First-principles data

1. rock-salt TiN (space group Fm-3m), Ta on Ti's site next to a vacancy of Ti, in the lowest form on its migration path: GGA-PBEsol (remark: not checked against measurements) relaxation volume ΔV_rel -0.5 Å^3
2. bixbyite In2O3 (space group Ia-3), Fe on In's site, in its lowest form at each charge: r²SCAN (remark: not checked against measurements) charge-state +2 relaxation volume, Fermi level pinned to the valence band edge -9.2 Å^3, relaxation volume in charge state +2 with the Fermi level at the conduction band minimum 1.6 Å^3
3. titanium trialuminide (space group I4/mmm, no. 139), chlorine trapped by the aluminum vacancy, most stable Al vacancy site, Cl with 4 Ti and 8 Al neighbors: r²SCAN (remark: rough, from a coarse k-mesh) relaxation volume ΔV_rel 1.4 Å^3
4. NiSi (space group Pnma), off-center N on Ni's site: r²SCAN relaxation volume V_rel calculated with a supercell of 192 lattice sites 2.8 Å^3, separation between the defect atom and its nearest Si neighbour 1.80 Å, off-center displacement of the N defect atom 1.03 Å, Bader charge of the N defect atom -2.28 e
5. corundum (aluminum oxide), P replacing O, charge-state-specific ground-state geometry: r²SCAN (remark: not checked against measurements) charge-state -1 relaxation volume, Fermi level pinned to the valence band edge 19.5 Å^3, relaxation volume in charge state -1 with the Fermi level at the conduction band minimum 11.6 Å^3, linear strain dependence of the formation energy under in-plane biaxial tension on (001), defect charge -1, Fermi level pinned at the valence band edge -595 meV/%, strain derivative of the defect formation energy for uniaxial stress along [100] (tensile strain positive), charge state -1, EF at the VBM, minimum over defect orientations -219 meV/%, max. dE_f/dε over orientations (uniaxial stress ∥ [100], tensile ε > 0, q = -1, EF = E_VBM) -192 meV/%
6. zinc oxide, C replacing O, charge-state-specific ground-state geometry: DD-r2SCAN (remark: not checked against measurements) defect relaxation volume for q = 0 3.3 Å^3, biaxial strain coefficient of the formation energy, (001) plane, tensile strain positive, charge state q = 0 -36 meV/%, rate of change of the formation energy with uniaxial-stress tensile strain along [100], q = 0, lowest value over orientations -24 meV/%, highest slope of formation energy vs. tensile strain among defect orientations, uniaxial stress along [100], charge 0 19 meV/%
7. anatase titanium dioxide (space group I41/amd, no. 141), Cu replacing Ti, charge-state-specific ground-state geometry: HSE (remark: not checked against measurements) charge-state -1 relaxation volume, Fermi level pinned to the valence band edge -0.7 Å^3, relaxation volume in charge state -1 with the Fermi level at the conduction band minimum -0.5 Å^3
8. 4H-silicon carbide, Fe interstitial defect, minimum-energy geometry along the jump path: r²SCAN (remark: a rival form or path lies close; not checked against measurements) defect relaxation volume for q = 0 9.8 Å^3
9. ordered Hf0.5Zr0.5O2 (space group Pc, no. 7), N interstitial defect, ordered alloy, lowest-energy configuration for each charge state: DD-r2SCAN (remark: not checked against measurements) defect relaxation volume for q = 0 7.1 Å^3
10. rhombohedral LAO (space group R-3c, no. 167), Cl interstitial defect, minimum-energy geometry along the jump path: r²SCAN (remark: rough, as the host's stress is far from linear; a rival form or path lies close; depends on the cell's size; not checked against measurements) charge-state +1 relaxation volume, Fermi level pinned to the valence band edge 27.3 Å^3, relaxation volume in charge state +1 with the Fermi level at the conduction band minimum 26.4 Å^3
11. baddeleyite (zirconium dioxide), Ba replacing Zr, charge-state-specific ground-state geometry: HSE (remark: not checked against measurements) charge-state -2 relaxation volume, Fermi level pinned to the valence band edge 19.1 Å^3, relaxation volume in charge state -2 with the Fermi level at the conduction band minimum 20.2 Å^3, linear strain dependence of the formation energy under in-plane biaxial tension on (001), defect charge -2, Fermi level pinned at the valence band edge -440 meV/%, ∂E_form/∂ε for [100] uniaxial loading with free lateral relaxation, tensile strain positive, charge -2, Fermi energy at the VBM -174 meV/%
12. HfSiO4 (space group I41/amd), vacancy of O, in its lowest form at each charge: r²SCAN (remark: the spin is unsure; not checked against measurements) charge-state -2 relaxation volume, Fermi level pinned to the valence band edge 1.1 Å^3, relaxation volume in charge state -2 with the Fermi level at the conduction band minimum -6.8 Å^3, linear strain dependence of the formation energy under in-plane biaxial tension on (001), defect charge -2, Fermi level pinned at the valence band edge 48 meV/%, strain derivative of the defect formation energy for uniaxial stress along [100] (tensile strain positive), charge state -2, EF at the VBM, minimum over defect orientations 6 meV/%, max. dE_f/dε over orientations (uniaxial stress ∥ [100], tensile ε > 0, q = -2, EF = E_VBM) 39 meV/%
13. dinickel silicide (space group Pnma, no. 62), Cl interstitial defect: r²SCAN relaxation volume V_rel calculated with a supercell of 192 lattice sites 24.1 Å^3, separation between the defect atom and its nearest Ni neighbour 2.15 Å, Bader charge of the Cl defect atom -0.96 e
14. beta-Ga2O3 (space group C2/m), C on O's site next to Mg on Ga's site, in its lowest form at each charge: DD-r2SCAN (remark: the pair may not be bound; not checked against measurements) charge-state -2 relaxation volume, Fermi level pinned to the valence band edge 13.1 Å^3, relaxation volume in charge state -2 with the Fermi level at the conduction band minimum -1.3 Å^3
15. zinc blende Si0.5Ge0.5 (space group F-43m, no. 216), Ga replacing Si, ordered alloy, lowest-energy configuration for each charge state: HSE (remark: not checked against measurements) charge-state -1 relaxation volume, Fermi level pinned to the valence band edge 3.6 Å^3, relaxation volume in charge state -1 with the Fermi level at the conduction band minimum 6.4 Å^3, linear strain dependence of the formation energy under in-plane biaxial tension on (001), defect charge -1, Fermi level pinned at the valence band edge -25 meV/%, ∂E_form/∂ε for [110] uniaxial loading with free lateral relaxation, tensile strain positive, charge -1, Fermi energy at the VBM -12 meV/%
16. β-silicon nitride (space group P63/m, no. 176), pair made of a H interstitial defect and antisite Si on the N sublattice, charge-state-specific ground-state geometry: r²SCAN (remark: not checked against measurements) defect relaxation volume for q = 0 15.5 Å^3, biaxial strain coefficient of the formation energy, (001) plane, tensile strain positive, charge state q = 0 -351 meV/%, rate of change of the formation energy with uniaxial-stress tensile strain along [100], q = 0, lowest value over orientations -216 meV/%, highest slope of formation energy vs. tensile strain among defect orientations, uniaxial stress along [100], charge 0 38 meV/%
17. tungsten, Ge substitutional: RPBE (remark: the same calculation in PBEsol missed its lab check) relaxation volume ΔV_rel -1.1 Å^3, rate of change of formation energy with (110) in-plane biaxial tensile strain 24 meV/%, formation energy change per unit tensile strain under [100] uniaxial stress 9 meV/%
18. Ni2Al3 (space group P-3m1, no. 164), Ti replacing Al, Al 1a site: r²SCAN relaxation volume V_rel calculated with a supercell of 180 lattice sites 3.2 Å^3, separation between the defect atom and its nearest Ni neighbour 2.43 Å, Bader charge of the Ti defect atom 1.40 e
19. A-type lanthana, pair made of the O self-interstitial and a H interstitial defect, charge-state-specific ground-state geometry: r²SCAN (remark: not checked against measurements) charge-state -1 relaxation volume, Fermi level pinned to the valence band edge 24.9 Å^3, relaxation volume in charge state -1 with the Fermi level at the conduction band minimum 24.6 Å^3, linear strain dependence of the formation energy under in-plane biaxial tension on (001), defect charge -1, Fermi level pinned at the valence band edge -129 meV/%, strain derivative of the defect formation energy for uniaxial stress along [100] (tensile strain positive), charge state -1, EF at the VBM, minimum over defect orientations -52 meV/%, max. dE_f/dε over orientations (uniaxial stress ∥ [100], tensile ε > 0, q = -1, EF = E_VBM) 31 meV/%
20. Ru2Si (space group Pnma, no. 62), off-center O_Ru, 4c ruthenium site, first neighbor a silicon atom 2.45 Å away: r²SCAN relaxation volume V_rel calculated with a supercell of 192 lattice sites 0.1 Å^3, separation between the defect atom and its nearest Si neighbour 1.77 Å, off-center displacement of the O defect atom 1.05 Å, Bader charge of the O defect atom -1.24 e
21. InGaZnO4 (space group P2/m), Co on Ga's site, with its cations ordered, in its lowest form at each charge: HSE (remark: the spin is unsure; not checked against measurements) charge-state +1 relaxation volume, Fermi level pinned to the valence band edge -0.6 Å^3, relaxation volume in charge state +1 with the Fermi level at the conduction band minimum 3.1 Å^3
22. C54 titanium disilicide, pair made of a missing Ti atom and Ni replacing Ti, minimum-energy geometry along the jump path: GGA-PBEsol (remark: not checked against measurements) relaxation volume ΔV_rel -9.6 Å^3
23. monoclinic hafnia, Br replacing O, charge-state-specific ground-state geometry: r²SCAN (remark: not checked against measurements) defect relaxation volume for q = 0 8.6 Å^3
24. silicon, Zn interstitial defect, minimum-energy geometry along the jump path: r²SCAN (remark: this method missed its lab check) defect relaxation volume for q = 0 9.3 Å^3
25. CaF2-type cobalt disilicide, Sc replacing Co: GGA-PBEsol (remark: not checked against measurements) relaxation volume ΔV_rel 14.6 Å^3, lowest (most negative or least positive) strain derivative of the formation energy among defect orientations, (001) biaxial tension -462 meV/%, upper bound over defect orientations of the formation energy change per unit tensile biaxial strain in the (001) plane 23 meV/%, dE_f/dε for uniaxial stress ∥ [100] (ε > 0 in tension, min. over orientations) -143 meV/%, maximum ∂E_form/∂ε over orientations, uniaxial tension along [100] with lateral relaxation 158 meV/%
26. Ta (space group Im-3m), Cd on Ta's site: r²SCAN relaxation volume V_rel calculated with a supercell of 216 lattice sites 1.7 Å^3, separation between the defect atom and its nearest Ta neighbour 2.94 Å, Bader charge of the Cd defect atom -0.72 e
27. molybdenum, Mn substitutional: RPBE (remark: a doubtful electronic state; the same calculation in PBEsol missed its lab check) relaxation volume ΔV_rel -2.5 Å^3, rate of change of formation energy with (110) in-plane biaxial tensile strain 44 meV/%, formation energy change per unit tensile strain under [100] uniaxial stress 20 meV/%
28. θ-copper dialuminide (space group I4/mcm, no. 140), Co replacing Cu: GGA-PBEsol (remark: not checked against measurements) relaxation volume ΔV_rel -3.7 Å^3, rate of change of formation energy with (001) in-plane biaxial tensile strain 19 meV/%, formation energy change per unit tensile strain under [100] uniaxial stress 6 meV/%
29. α-quartz silica, pair made of a H interstitial defect and B replacing Si, charge-state-specific ground-state geometry: DD-r2SCAN (remark: not checked against measurements) charge-state +1 relaxation volume, Fermi level pinned to the valence band edge -14.2 Å^3, relaxation volume in charge state +1 with the Fermi level at the conduction band minimum 6.5 Å^3
30. aluminum nitride, pair made of O replacing N and Hf replacing Al, charge-state-specific ground-state geometry: r²SCAN (remark: not checked against measurements) charge-state -1 relaxation volume, Fermi level pinned to the valence band edge 12.9 Å^3, relaxation volume in charge state -1 with the Fermi level at the conduction band minimum 6.1 Å^3, linear strain dependence of the formation energy under in-plane biaxial tension on (001), defect charge -1, Fermi level pinned at the valence band edge -345 meV/%, strain derivative of the defect formation energy for uniaxial stress along [100] (tensile strain positive), charge state -1, EF at the VBM, minimum over defect orientations -135 meV/%, max. dE_f/dε over orientations (uniaxial stress ∥ [100], tensile ε > 0, q = -1, EF = E_VBM) -117 meV/%
31. theta-tantalum nitride (space group P-6m2, no. 187), Mg replacing Ta: r²SCAN (remark: not checked against measurements) relaxation volume ΔV_rel -0.4 Å^3, on-site magnetic moment of the solute 0.1 μ_B, ΔM_tot (defective minus pristine cell) 2.4 μ_B, rate of change of formation energy with (001) in-plane biaxial tensile strain -65 meV/%, formation energy change per unit tensile strain under [100] uniaxial stress -23 meV/%
32. nickel monoaluminide (space group Pm-3m, no. 221), Zn replacing Ni: r²SCAN relaxation volume V_rel calculated with a supercell of 216 lattice sites 4.8 Å^3, separation between the defect atom and its nearest Al neighbour 2.56 Å, Bader charge of the Zn defect atom -1.06 e